| Compound | Space group | System | Functional | Remark | Result |
|---|---|---|---|---|---|
| N in place of O with additional F near the interface of amorphous SiO2 atop amorphous InGaZnO4 in model 2 | - | 3.5 Å into the a-InGaZnO4 from interface 1 | DFT-HSE06 | one site in one model; includes a wider rearrangement of the stack; not checked against measurements | binding energy with respect to atomic F (positive = exothermic binding), q = +1 → +1 4.80 eV; binding energy with respect to atomic F (positive = exothermic binding), q = 0 → 0 3.64 eV; binding energy with respect to atomic F (positive = exothermic binding), q = -1 → -1 2.06 eV; fluorine binding energy (positive when bound, relative to the free atom) for E_F at the bottom of the conduction band of amorphous InGaZnO4 3.31 eV |
| gas-phase dissociative electron attachment e⁻ + Hdmpd → (CH3)2CCHC(CH2)2 + H⁻ | - | parent molecule: 2,4-dimethyl-1,3-pentadiene | B2GP-PLYP-D3(BJ)//ωB97X-D3(BJ) | not checked against measurements | thermochemical reaction threshold ΔE(0 K) 3.22 eV |
| one Cu atom adsorbed on the Ir(111) slab with an applied equibiaxial tensile strain of 3% | - | - | r²SCAN+rVV10 | the program warned about an electronic state | d_min(adatom–Ir) at the lowest-energy adsorption site 2.48 angstrom; h_ad at the global-minimum site (zero at the clean surface's outermost atom) 1.81 angstrom; QTAIM (Bader) charge at the minimum-energy site 0.27 e; abs(m_s) of the adatom from Hirshfeld partitioning, lowest-energy adsorption site 0.00 μB; E(hcp) − E(fcc) -0.003 eV |
| a-SiO2 (1 OH per 6 Si, Si36O75H6 supercell) | - | one N2 molecule, lowest-energy solute site in one amorphous cell, centred 3.17 Å from the nearest atom of the solute-free host, minimum solute–host separation r(N–O) = 3.05 Å | rev-vdW-DF2 on r²SCAN+rVV10 geometries | not checked against measurements; the glass is a bond-switching model | energy of solution from the gas phase (negative if energetically favourable) -0.27 eV |
| Mo(PF)F2* → MoF2* + PF* on Mo(110) | - | - | rev-vdW-DF2 | - | Mo-P separation at the saddle point for the dissociating bond 2.86 angstrom; magnitude of the TS imaginary frequency with the slab atoms held fixed 49 cm⁻¹; net adsorbate charge at the transition state from Bader analysis -1.05 e; ZPE(TS) − ZPE(reactant state) -0.01 eV |
| Mo adatom on freestanding h-BN monolayer with a one-ring, six-atom pore, 6 rim atoms each bonded to one H | - | - | HSE06+rVV10 on r²SCAN+rVV10 geometries | not checked against measurements; the top is a crossing of two electronic states; a trap on the path costs more to leave; assumes that the spin changes freely | through-sheet diffusion barrier from where the atom lands 0.80 eV |
| gas-phase reaction Mo(NtBu)2(NMe2)2 + HF → Mo(NtBu)2F(NMe2) + HNMe2 | - | - | transition-state theory on ωB97M(2)//PBE0-D3(BJ) | not checked against measurements; the reactants first form a complex; the barrier from the reactants' complex may be much higher | log10 of the pseudo-first-order rate coefficient (s⁻¹) at 200 °C under 100 Pa of the co-reactant 5.0; log10 of the pseudo-first-order rate coefficient (s⁻¹) at 300 °C under 100 Pa of the co-reactant 4.5; log10 of the pseudo-first-order rate coefficient (s⁻¹) at 400 °C under 100 Pa of the co-reactant 4.2 |
| h-BN | P63/mmc | interstitial Ti | DD-RSH-CAM | a lower state may be missing; this method missed its lab check on levels | full width at half maximum of the emission band at 300 K for electron capture at charge +2 0.52 eV |